Simulation summary

In3Ga2N5 (Cm), Si substituting for N (site 2 of 5), 1 in 15 by PET-OMat-S (machine-learned potential) -> substitution energy 3.42 eV
NaBaScSi2O7 (P21/m), H substituting for O (site 1 of 5), 1 in 14 by SevenNet-0 (machine-learned potential) -> substitution energy 5.81 eV
trigonal Al6CuNi3 (P3m1, trigonal), substitutional Zn on the Cu site, 1 in every 4 substituted by PBEsol -> substitution energy 0.64 eV
monoclinic Cl2MgO8 (P2_1/c, monoclinic), substitutional N on the O site (site 4 of 4), 1 in every 32 substituted by PBEsol -> substitution energy 4.56 eV
La5Sn3O (P63/mcm), C substituting for O, 1 in 4 by r2SCAN -> substitution energy 5.23 eV
9R-BaO3Ru (R-3m, rhombohedral), substitutional Ca on the Ba site (site 2 of 2), 1 in every 6 substituted by PBEsol -> substitution energy 0.76 eV
monoclinic Ga4Pd8Y (C2/m, monoclinic), substitutional Sn on the Ga site, 1 in every 8 substituted by r2SCAN -> substitution energy 0.76 eV
triclinic Pd13Si2 (P-1, triclinic), substitutional As on the Si site, 1 in every 4 substituted by r2SCAN -> substitution energy 0.91 eV
rhombohedral InO6RhSr3 (R-3c, rhombohedral), substitutional Ru on the Rh site, 1 in every 4 substituted by r2SCAN (remark: doubtful: the run may have ended in a false, metastable or unconverged electronic or spin state) -> substitution energy 0.52 eV
tetragonal Co2Ga2Y (I4/mmm, tetragonal), substitutional Lu on the Y site, 1 in every 5 substituted by r2SCAN+rVV10 -> substitution energy 0.21 eV
monoclinic Cl6HOs (C2/m, monoclinic), substitutional Mn on the Os site, 1 in every 4 substituted by HSE06 (remark: doubtful: it includes the strain energy of another functional's geometry) -> substitution energy -0.39 eV
Al5N3O3 (Pmm2), P substituting for O (2-fold site), 1 in 12 by SevenNet-l3i5 (machine-learned potential) -> substitution energy 6.01 eV
Zn2Al7 (P-31m), Ni substituting for Zn, 1 in 6 by LDA (remark: doubtful: it includes the strain energy of another functional's geometry) -> substitution energy -0.85 eV
trigonal Cr3HfN6Ti2 (P3m1, trigonal), substitutional Mn on the Cr site (site 1 of 3), 1 in every 12 substituted by PET-OMat-S (machine-learned potential) -> substitution energy 0.47 eV
SnGe3O8 (P2/m), Ga substituting for Sn, 1 in 4 by r2SCAN -> substitution energy 0.92 eV
L12 Rh3Ta, substitutional Re on the Ta site, 1 in every 8 substituted by r2SCAN+SOC -> substitution energy 2.37 eV
tetragonal Pd4Si3Y2Zn (P-4m2, tetragonal), substitutional Cd on the Zn site, 1 in every 4 substituted by r2SCAN+SOC (remark: doubtful: it includes the strain energy of another functional's geometry) -> substitution energy 0.77 eV
Au15AgIn4 (P4/mmm), Sn substituting for In (site 2 of 2), 1 in 8 by MACE-MPA-0 (machine-learned potential) -> substitution energy 0.35 eV
trigonal AuPd2SbSn (P3m1, trigonal), substitutional Al on the Sn site, 1 in every 6 substituted by optB88-vdW (remark: doubtful: it includes the strain energy of another functional's geometry) -> substitution energy -1.12 eV
triclinic F6HSnTl (P1, triclinic), substitutional In on the Sn site, 1 in every 4 substituted by HSE06 (remark: doubtful: it includes the strain energy of another functional's geometry) -> substitution energy 1.77 eV
CdIn4Sb4S (Cm), Te substituting for Sb (site 4 of 4), 1 in 12 by HSE06 (remark: doubtful: it includes the strain energy of another functional's geometry) -> substitution energy 0.12 eV
tetragonal Cl4OW (I4, tetragonal), substitutional Ta on the W site, 1 in every 5 substituted by SCAN (remark: doubtful: it includes the strain energy of another functional's geometry) -> substitution energy -1.09 eV
monoclinic Cl2SiSr3 (C2/m, monoclinic), substitutional S on the Cl site, 1 in every 10 substituted by WC (remark: doubtful: it includes the strain energy of another functional's geometry) -> substitution energy -0.29 eV
hexagonal Al5W (P6_322, hexagonal), substitutional Zn on the W site, 1 in every 8 substituted by HSE06 (remark: doubtful) -> substitution energy 2.51 eV
orthorhombic CdHg3Te8Zn4 (Pmm2, orthorhombic), substitutional Al on the Hg site (site 2 of 2), 1 in every 6 substituted by PET-OMAD-S (machine-learned potential) -> substitution energy -0.42 eV
tetragonal AlAs2Ga3P2 (P-4m2, tetragonal), substitutional Be on the Al site, 1 in every 4 substituted by r2SCAN+D3(BJ)-ATM -> substitution energy 1.38 eV
tetragonal AuIn2Pd (P4/mmm, tetragonal), substitutional Mn on the Pd site, 1 in every 8 substituted by HSE06 (remark: doubtful) -> substitution energy 1.87 eV
beta-GaSe (P63/mmc), Ta substituting for Se, 1 in 16 by r2SCAN+rVV10 (remark: doubtful: it includes the strain energy of another functional's geometry) -> substitution energy 5.52 eV
B2 AlPd, substitutional Hf on the Pd site, 1 in every 16 substituted by LDA+SOC (remark: doubtful) -> substitution energy 2.35 eV
NbSe2 (P63/mmc), Ge substituting for Se (site 2 of 2), 1 in 32 by LDA (remark: doubtful: it includes the strain energy of another functional's geometry) -> substitution energy 2.09 eV
1T-Te2Ti (P-3m1, trigonal), substitutional Ir on the Ti site, 1 in every 9 substituted by optB88-vdW (remark: doubtful: it includes the strain energy of another functional's geometry) -> substitution energy 1.86 eV
orthorhombic Ba5F2N4Nb (Amm2, orthorhombic), substitutional C on the N site (4-fold site), 1 in every 16 substituted by MACE-MPA-0 (machine-learned potential) -> substitution energy 2.69 eV